Simulation summary

PBEsol predicts that orthorhombic NbSi4Ti2V (space group Pmmm) has a V/N of 14 A^3/atom. PET-OMAD-S (machine-learned potential) predicts that tetragonal Hf5Ru3 (space group P4/mmm) (keeping the Ti5Ru3 lattice) has an incompressibility of 335 GPa. PBEsol+DMFT gives orthorhombic As2FeHf4Zr2 (space group Amm2) (-1% [010] uniaxial strain) a largest persistent d-electron local moment in the paramagnet of 0.312 Bohr magnetons, a largest instantaneous d-shell magnetic moment of 1.766 Bohr magnetons and a quasiparticle mass renormalization of 1.094. HSE06 gives ilmenite-type CaO3Sn (+2.25% [0001]/[1-100] shear strain) a conduction-band effective mass of 0.38 mₑ. PET-OMat-S (machine-learned potential) gives tetragonal MoSbZr2 (space group P4/mmm) an elastic modulus C44 of 37.01 GPa, a Poisson's ratio (Voigt–Reuss–Hill average) of 0.336, a v_L (polycrystal) of 4.789 km/s, a shear sound speed (polycrystalline) of 2.381 km/s and a Θ_D (elastic) of 290.9 K. MACE-MPA-0 (machine-learned potential) predicts that rhombohedral Al2Co3Mo3 (space group R32) has a frequency of the lowest Γ-point optical mode (negative values denote imaginary frequencies) of 37.85 cm-1. PET-MAD-S 1.6 (machine-learned potential) gives tetragonal FLiSeSr (space group P4/nmm) a Hill shear modulus of 26.22 GPa, an E_VRH of 65.95 GPa, an elastic modulus C11 of 101.3 GPa, an elastic modulus C12 of 16.79 GPa, an elastic modulus C13 of 33.57 GPa and an elastic modulus C33 of 50.80 GPa. r2SCAN predicts that tetragonal C2CsCu (space group P4/mmm) has a median optical transition energy of 4.733 eV.